DFT results

BiSrTe2F, nanosheet by DFT (LDA) (remark: doubtful: the k-mesh, or the interpolation on it, may be too coarse) -> computed largest eigenvalue gap in the neighborhood of the Fermi level 0.722 eV, computed HOMO-LUMO gap 0.722 eV
Si3C2Sn (P3m1, no. 156), (11-20) surface plane, 3.5 Å film by rev-vdW-DF2 -> density of states within about 0.2 eV of the Fermi energy 0.399 states/eV per atom
SiGe (R-3m, no. 166), (11-20) surface plane, 7.9 Å film, hydrogen-capped by HSE06@PBE -> ionization energy 4.93 eV
CrTi3N4 (C2/m, no. 12) by optB88-vdW -> magnetization M 0.14 μB per atom